DFT results

K2NaCl3 in I4/mmm by PBE+D3 => calculated bandgap 4.8 eV